DFT results

α-cristobalite SiO2(101) with 4.9 single silanols per nm², reaction O-AlMeCl* + H2O + H2O → O-AlCl(OH)* + CH4 + H2O (co-reactant's ligand exchange; following O-H* + AlMe2Cl → O-AlMeCl* + CH4; the grafted Al is bonded to one O and one OH of the surface), 1.63 nm² cell; ωB97M-V//r2SCAN+rVV10 (remark: not checked against measurements); co-adsorption energy of both molecules before reaction (negative if bound): -1.63 eV; reaction energy (from the separated reactants to the separated products): -0.66 eV; reaction energy (from the separated reactants to the separated products, at the best site found): -1.55 eV; reaction energy (from the separated reactants to the adsorbed products, before desorption): -2.36 eV; desorption energy of both gaseous products: 1.70 eV